Computed values

DFT-HSE06 run on Sr₂MgPd₄Si₃ (space group P4̄m2), Ge substitutional on Si (Ge_Si) (4-fold site), 1 in 12 finished: substitution energy E_sub = -0.18 eV
MACE-MPA-0 (machine-learned potential) run on C11b Cr₂Al, Zr substitutional on Cr (Zr_Cr), 1 in 18 finished: substitution energy E_sub = 1.53 eV
DFT-HSE06 run on ZrNi2Si2 (space group I4/mmm), Ge substituting for Ni, 1 in 10 (remark: doubtful: it includes the strain energy of another functional's geometry) finished: substitution energy E_sub = 1.88 eV
DFT-PBEsol run on Ge₄SeTe₃ (space group Pm), Br substitutional on Se (Br_Se), 1 in 4 finished: substitution energy E_sub = 0.43 eV